Within PBEsol, rutile TiO2 with 2 Y for Ti and 1 O vacancy in 8 formula units (lowest arrangement found, (110) film at +2% biaxial strain, space group Imm2) (remark: not checked against measurements; for one orientation of the dopants) is found to have a computed band gap of 2.42 eV.
One CO2 molecule in amorphous SiO2 of low density (at one cell's bottleneck, in a ring of 9 Si and 9 O atoms, centred 2.81 Å from the nearest atom of the undisturbed glass, closest contact O to O 2.72 Å) was studied in r²SCAN on r²SCAN+rVV10 geometries (remark: not checked against measurements; the glass is a bond-switching model), where its barrier to permeation (highest point of the easiest path through the glass, relative to the free gas) equals -0.01 eV and its barrier to diffusion (highest point of the easiest path through the glass, relative to the lowest site) equals 0.22 eV.
Within ωB97M-V/C-PCM//B3LYP-D4, Si-N bond scission by aqueous H3PO4 in Si(NH2)2F-NH2 (a model cluster for Si3N4) (microsolvated by 3 extra waters, 1 mol/L etchant, associative route) (remark: this method missed its lab check) is found to have a Gibbs energy of the third intermediate relative to the separated reactants (adduct, 25 °C) of -40.1 kJ/mol, a Gibbs energy of the fourth intermediate relative to the separated reactants (adduct, 25 °C) of -52.1 kJ/mol, a Gibbs energy of the fifth transition state relative to the separated reactants (3 H transfers, 25 °C) of -36.4 kJ/mol, a Gibbs energy of the fifth intermediate relative to the separated reactants (adduct, 25 °C) of -110.8 kJ/mol, a Gibbs energy of the sixth transition state relative to the separated reactants (Si-N breaks, 25 °C) of -76.0 kJ/mol and a Gibbs energy of the product complex relative to the separated reactants (25 °C) of -100.5 kJ/mol.
a rearranged form of bare C54-TiSi2(001), after adsorbing 3.8 Cl per nm² (1.57 nm² surface cell) was studied in r²SCAN+rVV10 (remark: a rebuilt layer, which a real surface needn't reach; from a provisional projection), where its mean Cl-Ti ICOHP (added Cl bonded to 1 Ti) equals -4.62 eV and its mean Cl-Ti bond order ICOBI (added Cl bonded to 1 Ti) equals 0.88.
Within PBEsol, LaPd3S4 (lanthanum palladium sulfide) [Pm-3n, no. 223] (after r2SCAN structural relaxation) is found to have a product ρλ of resistivity and mean free path (constant mean free path) of 28.5 ×10⁻¹⁶ Ω m².
Within r²SCAN+rVV10, a freestanding (100)-oriented tetragonal HfO2 (P42/nmc) thin film with a thickness of 8 cation layers (hkl in the 3.6 × 3.6 × 5.2 Å cell setting, 1 HF/37 Å² adsorbed on each face) (remark: not checked against measurements; it may have no barrier to the lower form; only metastable) is found to have a mean cation Bader charge in cation layer 1 (counted from the surface, mean of both faces) of 2.64 e, a mean cation Bader charge in cation layer 2 (counted from the surface, mean of both faces) of 2.67 e, a mean cation Bader charge in cation layer 3 (counted from the surface, mean of both faces) of 2.67 e and a mean cation Bader charge in cation layer 4 (counted from the surface, mean of both faces) of 2.67 e.
Within CCSD(T)//ωB97X-D3(BJ), the gas-phase dissociative electron attachment e⁻ + nBuNH2 → CH3CH2CH2CH2NH⁻ + H (parent molecule: butylamine) (remark: not checked against measurements) is found to have a thermochemical threshold energy at 0 K of 3.54 eV.
The reaction H(surface) + 1/2 Br2(g) → Br(surface) + 1/2 H2(g) on Si(100)(2×1)-H (one H atop each dimer atom) with 3.4 Br per nm² substituted for H (1.18 nm² surface cell) was studied in RPBE//r²SCAN+rVV10 (remark: r2SCAN+rVV10 missed its lab check on metals), where its mean reaction energy (from zero up to this coverage) equals -1.16 eV.
Within r2SCAN, an O atom (bonded to 1 In and 4 Zn; 2.94 Å from the defect) at an O vacancy (charge 0; the missing O was bonded to 2 In and 2 Zn; nearest metals Zn at 1.5 Å, In at 1.9 Å, In at 2.4 Å, Zn at 2.6 Å and Zn at 3.0 Å) in amorphous In-Zn oxide (In:Zn = 1:3) (remark: such values missed their lab check; a learned potential made the glass; it may ionize in a larger cell; includes a lasting rearrangement of the glass) is found to have a quadrupole coupling C_Q of ¹⁷O of 2.16 MHz and a field-gradient asymmetry η of 0.83.
Butanethiol adsorbed on Ru(0001), with a quarter layer of O in hcp hollows (2×2) (1.01 nm² cell) was studied in transition-state theory on rev-vdW-DF2//r²SCAN+rVV10 (remark: not checked against measurements), where its Arrhenius activation energy of molecular desorption (250 °C) equals 1.58 eV, its log10 of the rate constant of molecular desorption in s⁻¹ (150 °C) equals -0.7, its log10 of the rate constant of molecular desorption in s⁻¹ (250 °C) equals 2.9, its log10 of the rate constant of molecular desorption in s⁻¹ (350 °C) equals 5.3 and its log10 of the rate constant of molecular desorption in s⁻¹ (450 °C) equals 7.0.
Within r2SCAN, an In atom (bonded to 5 O and 1 H; to 6 O without the defect; 1.79 Å from the defect) at an O vacancy holding one H (charge -1; as H on metal; the missing O was bonded to 2 In and 2 Ga; nearest metals In at 2.0 Å, In at 2.3 Å, Ga at 2.3 Å, Ga at 2.3 Å and In at 2.9 Å) in amorphous In-Ga-Zn oxide (In:Ga:Zn = 3:2:1) (remark: such values missed their lab check, which had only other elements; a learned potential made the glass; it may ionize in a larger cell; metals trap two of the electrons, and in HSE06 such forms are almost never as stable as charge +1) is found to have a quadrupole coupling C_Q of ¹¹⁵In of -160 MHz and a field-gradient asymmetry η of 0.82.
N on O's site in amorphous In-Ga-Zn oxide (In:Ga:Zn = 1:4:1) (at an O site originally bonded to Ga at 1.83 Å, Ga at 1.87 Å, Ga at 1.97 Å) was studied in DD-PBE0 (remark: a learned potential made the glass; not checked against measurements, and a related check on crystals missed; one site in one model), where its reaction energy of filling the O vacancy (negative if favourable) (from ½N2, charge 0 when empty and -1 when filled, Fermi level at the conduction band minimum) equals -1.25 eV and its reaction energy of filling the O vacancy (negative if favourable) (from ½N2, charge +2 when empty and -1 when filled, Fermi level at the conduction band minimum) equals -2.85 eV.
Within r²SCAN ΔSCF on r²SCAN+rVV10 geometries, a surface O atom (bonded to Ga and In, and to Zn of the adsorbate; 1.0 Å below the adsorbate-free surface's top heavy atom; one of 2 alike) beside reacted ZnEt2 (split into C2H5Zn (on O) and C2H5 (on In)) on clean amorphous InGaZnO4 surface (coverage 0.86 × 10¹⁴ cm⁻²) (remark: its lab check passed, but had no case like this; one small patch, and a learned potential made the glass; other products may be lower) is found to have a core-level O 1s binding energy (from the vacuum level of the adsorbate-free surface, calibrated to one measured line) of 535.84 eV, a core-level O 1s binding-energy shift (relative to the substrate's own line) of -0.20 eV, an initial-state part of the O 1s shift (relative to the substrate's own line) of -0.36 eV and a final-state (screening) part of the O 1s shift (relative to the substrate's own line) of 0.16 eV.
the reaction Ir(hfac)(CO)2* + O* → Ir(CO)2* + CF3C(O)2CHC(CF3)O* on Ir(111) (hfac: hexafluoroacetylacetonate) was studied in rev-vdW-DF2 (remark: this method missed its lab check; only an estimate, as no saddle converged), where its activation barrier from the separately adsorbed reactants equals 2.22 eV.
Within HSE06 on r²SCAN+rVV10 geometries, polar orthorhombic (Pca21) Hf0.5Zr0.5O2 with Mg on 3.12% of the cation sites and compensating vacancies on 1.56% of the O sites (polar-phase (001) in-plane lattice, ε∥ = -2%, this phase in its lowest-energy epitaxial orientation, single quasirandom Zr16Hf15MgO63 supercell) (remark: not checked against measurements) is found to have a highest filled level relative to the polar Pca21 film's (aligned at the anions) of -0.05 eV and a lowest empty level relative to the polar Pca21 film's (aligned at the anions) of -0.06 eV.
Within PBE0-D3(BJ)//ωB97X-D3(BJ), the gas-phase dissociative electron attachment e⁻ + Pd(allyl)(NH2) → Pd(NH2) + allyl⁻ (remark: not checked against measurements) is found to have a thermochemical threshold energy at 0 K of 2.24 eV.